Calculated properties

Compound  System  Theory  Remark  Result
the reaction Al(CH2CHCH2)Cl2* → Al(CH2CHCH2)Cl* + Cl* on Al/Ni-terminated NiAl(110)  -  r2SCAN+rVV10//rev-vdW-DF2  the same calculation in rev-vdW-DF2 missed its lab check  energy barrier for the surface reaction from the adsorbed initial state 0.38 eV; E_TS − E(gas-phase reactant) -1.70 eV
the reaction HCN* → CH* + N* on Hf/N-terminated HfN(100)  -  r2SCAN+rVV10//rev-vdW-DF2  the same calculation in rev-vdW-DF2 missed its lab check; the program warned about an electronic state; a much lower path may exist  energy barrier for the surface reaction from the adsorbed initial state 2.50 eV; E_TS − E(gas-phase reactant) 0.28 eV
Ir(C2H4)(CO)3* → Ir(CO)3* + C2H4* on Ir(111)  -  RPBE//rev-vdW-DF2  a ligand is bound by another atom than usual; an earlier saddle may be higher  energy barrier for the surface reaction from the adsorbed initial state 1.09 eV
SiCl3* → SiCl2* + Cl* on the Si-terminated CoSi2(111) surface  -  optB88-vdW//rev-vdW-DF2  the same calculation in rev-vdW-DF2 missed its lab check  energy barrier for the surface reaction from the adsorbed initial state 0.39 eV
cleavage of hydrogen from surface-bound CH2C(CH2)NH, with CH2C(CH2)N and H both staying adsorbed, on θ-CuAl2(001) terminated by aluminum  -  optB88-vdW//rev-vdW-DF2  the same calculation in rev-vdW-DF2 missed its lab check; the surface itself rearranges  energy barrier for the surface reaction from the adsorbed initial state 1.41 eV
formation of MoONCl3* and H* from MoO(NH)Cl3* on the Mo/N-terminated β-Mo2N(001) slab  -  r2SCAN+rVV10//rev-vdW-DF2  the same calculation in rev-vdW-DF2 missed its lab check; a much lower path may exist  energy barrier for the surface reaction from the adsorbed initial state 1.96 eV
the reaction chain-C6* → 2 CCC* on Ru(0001)  chain-C6: a chain of bare carbon atoms  r2SCAN+rVV10//rev-vdW-DF2  the same calculation in rev-vdW-DF2 missed its lab check  energy barrier for the surface reaction from the adsorbed initial state 1.33 eV
the reaction CH2NH* → CH2* + NH* on Si-terminated MnP-type RhSi(011) (axes b < a < c)  -  RPBE//rev-vdW-DF2  -  energy barrier for the surface reaction from the adsorbed initial state 1.57 eV; E_TS − E(gas-phase reactant) 0.77 eV
*Al(CH3)3Cl → *Al(CH3)3 + *Cl over W(110)  -  rev-vdW-DF2  this method missed its lab check; a bond is so stretched that an adsorbate may be little more than its pieces; the barrier may be far too high, as the path may not begin at the reactant's lowest pose; further bonds break past the saddle  energy barrier for the surface reaction from the adsorbed initial state 1.44 eV
C2H5* dissociation to CH3CH* and H* on Mo/Si-terminated t-MoSi2(110)  -  r2SCAN+rVV10//rev-vdW-DF2  the same calculation in rev-vdW-DF2 missed its lab check  energy barrier for the surface reaction from the adsorbed initial state 0.58 eV
AlCl2I* → AlClI* + Cl* on the Al-terminated Al3Ta(110) surface  -  optB88-vdW//rev-vdW-DF2  the same calculation in rev-vdW-DF2 missed its lab check  energy barrier for the surface reaction from the adsorbed initial state 0.47 eV; E_TS − E(gas-phase reactant) -1.95 eV
H2_ad → 2 H_ad on Mo(110) with a preadsorbed Br layer of 3.6 atoms nm⁻²  surface cell area 1.12 nm²  rev-vdW-DF2  this method missed its lab check on clean surfaces' barriers  energy barrier for the surface reaction from the adsorbed initial state 0.09 eV; reverse activation energy relative to the separately adsorbed products 1.06 eV; E_TS − E(gas-phase reactant) -0.29 eV; transition-state energy relative to that on the clean surface, both referenced to the gas phase 0.05 eV
C–O bond scission in cyclo[CH(O)CHCHCHCH]* to give C5H5* and O* on Rh(111)  -  optB88-vdW//rev-vdW-DF2  the same calculation in rev-vdW-DF2 missed its lab check  energy barrier for the surface reaction from the adsorbed initial state 0.56 eV
the reaction Pt(CH3C(O)CHC(CH2)O)* → Pt* + CH3C(O)CHC(CH2)O* on Si-terminated PtSi(011) (axes b < a < c)  -  r2SCAN+rVV10//rev-vdW-DF2  the same calculation in rev-vdW-DF2 missed its lab check  energy barrier for the surface reaction from the adsorbed initial state 0.32 eV
the reaction MoOCl4* → MoOCl3* + Cl* on Si-terminated Mo3Si(110)  -  r2SCAN+rVV10//rev-vdW-DF2  the same calculation in rev-vdW-DF2 missed its lab check  energy barrier for the surface reaction from the adsorbed initial state 0.06 eV; E_TS − E(gas-phase reactant) -3.62 eV
SiH3SiH2* → SiH3* + SiH2* on Ni-terminated δ-Ni2Si(100) (b < a < c)  -  rev-vdW-DF2  this method missed its lab check; a bond is so stretched that an adsorbate may be little more than its pieces; the barrier may be too low, as DFT didn't follow the whole path  energy barrier for the surface reaction from the adsorbed initial state 0.37 eV